{"compound": "bilayer of α-In2Se3-type Al2Te3 (fourfold side down) on α-In2Se3-type Al2Te3 (fourfold side up) in AcBbA BaAcB stacking", "system": "site letters run upward through the stack, cations lowercase and anions uppercase", "method": "optB86b-vdW", "remark": "not checked against measurements", "valence band maximum relative to the vacuum above [eV]": -5.667, "conduction band minimum relative to the vacuum above [eV]": -4.899}
{"compound": "single-layer SnS-type SnSiSe2 with upper Si/Se and lower Sn/Se atoms", "system": "after relaxation of an initially polar structure", "method": "LDA", "remark": "not checked against measurements; another form is lower than the polar one", "valence band maximum relative to the vacuum above [eV]": -4.766, "conduction band minimum relative to the vacuum above [eV]": -4.262}
{"compound": "AP-stacked bilayer of GaSe-structured InS with the AbbA CbbC stacking sequence", "system": "site letters run upward through the stack, cations lowercase and anions uppercase", "method": "rev-vdW-DF2 with spin-orbit coupling", "remark": "not checked against measurements", "valence band maximum relative to the vacuum above (at 0.19 of the way from Γ to K) [eV]": -6.279, "share of the valence band maximum on layer 1 from the bottom [%]": 50, "share of the valence band maximum on layer 2 from the bottom [%]": 50, "conduction band minimum relative to the vacuum above (at Γ) [eV]": -5.026, "share of the conduction band minimum on layer 1 from the bottom [%]": 50, "share of the conduction band minimum on layer 2 from the bottom [%]": 50}
{"compound": "stack of 5 MoSe2 monolayers in AbA CaC AbA BcB CaC order", "system": "site letters run upward through the stack, cations lowercase and anions uppercase", "method": "rev-vdW-DF2 with spin-orbit coupling", "remark": "not checked against measurements", "valence band maximum relative to the vacuum above (at Γ) [eV]": -5.287, "share of the valence band maximum on layer 1 from the bottom [%]": 0.00, "share of the valence band maximum on layer 2 from the bottom [%]": 5, "share of the valence band maximum on layer 3 from the bottom [%]": 25, "share of the valence band maximum on layer 4 from the bottom [%]": 49, "share of the valence band maximum on layer 5 from the bottom [%]": 20}
{"compound": "MoSSe/MoSSe bilayer (AbA BcB, bottom layer Se-Mo-S, top layer S-Mo-Se, both read upward)", "system": "out-of-plane pressure of 1 GPa, stacking labeled bottom to top, anions in uppercase", "method": "optB86b-vdW", "remark": "not checked against measurements", "valence band maximum relative to the vacuum above [eV]": -4.761, "conduction band minimum relative to the vacuum above [eV]": -3.919}
{"compound": "parallel bilayer of CdI2-type ZnCl2 in AbC BcA stacking", "system": "site letters run upward through the stack, cations lowercase and anions uppercase", "method": "r²SCAN+rVV10", "remark": "not checked against measurements", "valence band maximum relative to the vacuum above (at 0.19 of the way from Γ to M) [eV]": -8.144, "share of the valence band maximum on layer 1 from the bottom [%]": 50, "share of the valence band maximum on layer 2 from the bottom [%]": 50, "conduction band minimum relative to the vacuum above (at M) [eV]": -3.009, "share of the conduction band minimum on layer 1 from the bottom [%]": 50, "share of the conduction band minimum on layer 2 from the bottom [%]": 50}
{"compound": "bilayer of GaSe-type GaInS2 (S-In-Ga-S from the bottom) on SnSe2 in AbC BaaB stacking", "system": "site order bottom to top, uppercase = anion, coherently strained layers", "method": "rev-vdW-DF2", "remark": "not checked against measurements", "valence band maximum relative to the vacuum above [eV]": -5.794, "conduction band minimum relative to the vacuum above [eV]": -5.204}
{"compound": "bilayer of GaSe-type Ga2SSe (S-Ga-Ga-Se from the bottom) on SnS2 in AbC BccB stacking", "system": "site order bottom to top, uppercase = anion, coherently strained layers", "method": "optB86b-vdW", "remark": "not checked against measurements", "valence band maximum relative to the vacuum above [eV]": -5.972, "conduction band minimum relative to the vacuum above [eV]": -5.119}
{"compound": "a 6-layer stack of WS2 in AbA CaC AbA CaC AbA BcB stacking", "system": "sites lettered from the bottom, anions in capitals", "method": "HSE06 on r²SCAN+rVV10 geometries", "remark": "not checked against measurements", "valence band maximum relative to the vacuum above (at Γ) [eV]": -5.573, "share of the valence band maximum on layer 1 from the bottom [%]": 3, "share of the valence band maximum on layer 2 from the bottom [%]": 14, "share of the valence band maximum on layer 3 from the bottom [%]": 28, "share of the valence band maximum on layer 4 from the bottom [%]": 29, "share of the valence band maximum on layer 5 from the bottom [%]": 21}
{"compound": "parallel bilayer CdBr2 with AbC BcA stacking", "system": "site letters run upward through the stack, cations lowercase and anions uppercase", "method": "rev-vdW-DF2", "remark": "not checked against measurements", "valence band maximum relative to the vacuum above [eV]": -7.317, "conduction band minimum relative to the vacuum above [eV]": -4.408}
{"compound": "bilayer of MoSiGeN4 (N-Ge-N-Mo-N-Si-N from the bottom) on MoSi2N4 in AbBcBbA BaAcAaB stacking", "system": "site order bottom to top, uppercase = anion, coherently strained layers", "method": "optB86b-vdW", "remark": "not checked against measurements", "valence band maximum relative to the vacuum above [eV]": -4.818, "conduction band minimum relative to the vacuum above [eV]": -3.899}
{"compound": "AP-stacked CdI2-type ZnBr2-on-HfSe2 bilayer in the AbC BaC registry", "system": "site order bottom to top, uppercase = anion, coherently strained layers", "method": "rev-vdW-DF2", "remark": "not checked against measurements", "valence band maximum relative to the vacuum above [eV]": -5.623, "conduction band minimum relative to the vacuum above [eV]": -5.122}
{"compound": "α-In2Se3-structured bilayer Al2Se3 with cation coordination 6-4-4-6 and site sequence AcBbA BcCaB from bottom to top", "system": "site letters run upward through the stack, cations lowercase and anions uppercase", "method": "r²SCAN+rVV10", "remark": "not checked against measurements", "valence band maximum relative to the vacuum above (at 0.24 of the way from Γ to M) [eV]": -6.848, "share of the valence band maximum on layer 1 from the bottom [%]": 99, "share of the valence band maximum on layer 2 from the bottom [%]": 1, "conduction band minimum relative to the vacuum above (at M) [eV]": -4.948, "share of the conduction band minimum on layer 1 from the bottom [%]": 28, "share of the conduction band minimum on layer 2 from the bottom [%]": 72}
{"compound": "ZrSe2 monolayer on a polar single-layer CuBiP2Se6 substrate", "system": "ZrSe2(√3×√3)/polar layer(1×1), interlayer twist 30°, polar layer strained to commensurability, its Cu-free face at the interface, its dipole away from the interface", "method": "rev-vdW-DF2", "remark": "not checked against measurements", "valence band maximum relative to the vacuum above [eV]": -5.780, "conduction band minimum relative to the vacuum above [eV]": -5.336}
{"compound": "an SnS-type monolayer of SnSiTe2 (Si and Te above, Sn and Te below)", "system": "relaxed from a polar start", "method": "r²SCAN+rVV10", "remark": "not checked against measurements; another form is lower than the polar one", "valence band maximum relative to the vacuum above (at 0.76 of the way from Γ to X) [eV]": -4.474, "conduction band minimum relative to the vacuum above (at 0.12 of the way from Y to S) [eV]": -3.726}
{"compound": "α-In2Se3-structured bilayer In2S3 with cation coordination 6-4-4-6 and site sequence AcBbA BcCaB from bottom to top", "system": "out-of-plane pressure of 8 GPa, stacking labeled bottom to top, anions in uppercase", "method": "r²SCAN+rVV10", "remark": "not checked against measurements; a layer's own planes slip at some shifts, so it may keep its form only by symmetry", "valence band maximum relative to the vacuum above (at 0.33 of the way from Γ to M) [eV]": -7.445, "share of the valence band maximum on layer 1 from the bottom [%]": 100, "share of the valence band maximum on layer 2 from the bottom [%]": 0.00, "conduction band minimum relative to the vacuum above (at Γ) [eV]": -6.006, "share of the conduction band minimum on layer 1 from the bottom [%]": 41, "share of the conduction band minimum on layer 2 from the bottom [%]": 59}